the reaction CoH(PF3)2* → Co(PF3)2* + H* on Si-terminated CoSi2(111) | rev-vdW-DF2 | stretched Co-H bond length in the TS geometry (bond breaking) 2.35 angstrom | imaginary frequency of the transition state (magnitude, rigid slab) 356 cm-1 | Bader charge on the adsorbate in the transition state (net) -0.34 e | ZPE correction to the forward barrier -0.02 eV
the reaction CoH(PF3)* → Co(PF3)* + H* on Co(0001) | rev-vdW-DF2 | stretched Co-H bond length in the TS geometry (bond breaking) 2.02 angstrom | imaginary frequency of the transition state (magnitude, rigid slab) 381 cm-1 | Bader charge on the adsorbate in the transition state (net) -0.20 e | ZPE correction to the forward barrier -0.03 eV
*CoH → *Co + *H on the mixed Co/Si-terminated CoSi(100) surface | rev-vdW-DF2 | stretched Co-H bond length in the TS geometry (bond breaking) 2.94 angstrom | imaginary frequency of the transition state (magnitude, rigid slab) 407 cm-1 | Bader charge on the adsorbate in the transition state (net) -0.43 e | ZPE correction to the forward barrier -0.05 eV